DFT results

A Zn atom occupying an Al lattice site (site 1 of 5) in Al5GaSb6 (space group P3m1) (1/15 substitution) was studied in DFT (LDA) (remark: doubtful), where its substitutional energy equals 0.54 eV. An In atom occupying a Si lattice site (site 8 of 12) in ordered Ge0.25Si0.75 (space group P3m1) (1/48 substitution) was studied in SevenNet-0 (machine-learned potential), where its substitutional energy equals 0.80 eV. A Ta atom occupying a W lattice site (site 1 of 3) in ordered W0.75Mo0.25O3 (space group P4) (1/6 substitution) was studied in DFT (LDA) (remark: doubtful: it includes the strain energy of another functional's geometry), where its substitutional energy equals -0.34 eV. A B atom occupying a Si lattice site in alpha-quartz SiO2 (space group P3_121) (1/9 substitution) was studied in DFT (PBEsol), where its substitutional energy equals 4.16 eV. Yb substituting for Ti in TiO2 (space group P6222) (1 in 9) was studied in DFT (r2SCAN) (remark: doubtful: it includes the strain energy of another functional's geometry), where its substitutional energy equals 3.47 eV. A Zn atom occupying an Al lattice site (14-fold site) in Al3Cu2Ir (space group C2/m) (1/12 substitution) was studied in DFT (PBEsol), where its substitutional energy equals 0.31 eV. A Bi atom occupying a Te lattice site in ordered HfSSe0.5Te0.5 (space group P3m1) (1/4 substitution) was studied in optB88-vdW (remark: doubtful: it includes the strain energy of another functional's geometry), where its substitutional energy equals 1.35 eV. Within PET-MAD-S 1.6 (machine-learned potential), a Ge atom occupying a Ga lattice site in Al2Ga (space group P-3m1) (1/9 substitution) is found to have a substitutional energy of 0.42 eV. A Zr atom occupying a Th lattice site in Cr2ThSi2 (space group I4/mmm) (1/5 substitution) was studied in DFT (PBEsol), where its substitutional energy equals 0.44 eV. Within optB86b-vdW, substitutional B (site 2 of 2) in 4H-Ge (1/32 substitution) (remark: doubtful: it includes the strain energy of another functional's geometry) is found to have a substitutional energy of 1.00 eV. Within SevenNet-l3i5 (machine-learned potential), a Fe atom occupying an Al lattice site (next to 8 Al, 2 Nb and 2 Ta) in ordered Ta0.5Nb0.5Al3 (space group C2/m) (1/18 substitution) is found to have a substitutional energy of 1.11 eV. A Zr atom occupying a Hf lattice site (site 2 of 4) in ordered HfS0.5Se0.5Te (space group P3m1) (1/12 substitution) was studied in DFT (PBE) (remark: doubtful: it includes the strain energy of another functional's geometry), where its substitutional energy equals -0.15 eV. A Pb atom occupying a Mg lattice site (site 2 of 3) in MgSi (space group P-1) (1/18 substitution) was studied in DFT (PBE) (remark: doubtful: it includes the strain energy of another functional's geometry), where its substitutional energy equals 0.74 eV. An Au atom occupying a Cu lattice site in Al3Cu2 (space group P-3m1) (1/12 substitution) was studied in rVV10 (remark: doubtful: it includes the strain energy of another functional's geometry), where its substitutional energy equals -0.14 eV. Within PET-OMat-S+D3(BJ) (machine-learned potential), Co substituting for Pt in half-Heusler TiPtGe (space group F-43m) (1 in 8) is found to have a substitutional energy of 0.60 eV. A Bi atom occupying a Hg lattice site (site 1 of 3) in Hg3Cd3STe5 (space group Cm) (1/9 substitution) was studied in DFT (PBEsol) (remark: doubtful), where its substitutional energy equals 0.74 eV. Within SevenNet-l3i5 (machine-learned potential), an O atom occupying a N lattice site in willemite-II Si3N4 (space group I-43d) (1/16 substitution) is found to have a substitutional energy of -0.60 eV. Within MACE-MPA-0+D3(BJ) (machine-learned potential), a Ge atom occupying a Si lattice site (site 1 of 2) in MgSiO3 (space group Imm2) (1/6 substitution) is found to have a substitutional energy of 3.02 eV. Within DFT (r2SCAN), a Mo atom occupying a Ti lattice site in ordered Hf0.25Zr0.5Ti0.25Si (space group Pm) (1/4 substitution) is found to have a substitutional energy of 1.31 eV. A Br atom occupying a S lattice site in SnS2 (space group I4_1/amd) (1/16 substitution) was studied in DFT (PBEsol), where its substitutional energy equals -0.40 eV. A Pb atom occupying an Al lattice site in fluorite-type Al2Pt (1/16 substitution) was studied in DFT (PBEsol) (remark: doubtful: it includes the strain energy of another functional's geometry), where its substitutional energy equals 1.71 eV. A Ru atom occupying a Co lattice site in ZrCo2Si2 (space group I4/mmm) (1/10 substitution) was studied in PET-OMat-S (machine-learned potential), where its substitutional energy equals 0.20 eV. Within DFT (PBE), a W atom occupying a Ti lattice site in TiN (1/16 substitution) (remark: doubtful: it includes the strain energy of another functional's geometry) is found to have a substitutional energy of 3.41 eV. An In atom occupying a Sn lattice site in a sheet of SnAsSe3 (1/6 substitution) was studied in DFT (PBEsol), where its substitutional energy equals 0.14 eV. A Sb atom occupying a Sn lattice site in SnTiSe4 (space group P2/m) (1/4 substitution) was studied in PBE+D3(BJ), where its substitutional energy equals 0.30 eV. A Sb atom occupying a W lattice site in 2H-WSe2 (space group P6_3/mmc) (1/8 substitution) was studied in PBE+D3(BJ), where its substitutional energy equals 4.44 eV. Within DFT (PBE), Bi substituting for Zr in ZrSiC2 (space group P63mc) (1 in 8) is found to have a substitutional energy of 4.43 eV. A Pb atom occupying an Au lattice site in P-AuBr (1-in-16 doping, with -1.6% equibiaxial strain parallel to (001)) was studied in PET-OMat-S+D3(BJ) (machine-learned potential), where its substitutional energy equals -0.77 eV. Within DFT (LDA), an Y atom occupying a Ba lattice site in BaSb2O6 (space group P-31m) (1/6 substitution) (remark: doubtful: it includes the strain energy of another functional's geometry) is found to have a substitutional energy of 0.59 eV. A Hf atom occupying a Bi lattice site in RuBiO3 (space group R3c) (1/6 substitution) was studied in DFT (PBE) (remark: doubtful), where its substitutional energy equals -5.34 eV. Within DFT (r2SCAN), an Al atom occupying a Ge lattice site (site 1 of 4) in Sn3Ge4SeTe6 (space group Cm) (1/12 substitution) (remark: doubtful) is found to have a substitutional energy of -0.10 eV. A Ba atom occupying a K lattice site in ordered Rb0.5K0.5H (space group R-3m) (1/7 substitution) was studied in revPBE+D3(BJ) (remark: doubtful: it includes the strain energy of another functional's geometry), where its substitutional energy equals 0.41 eV.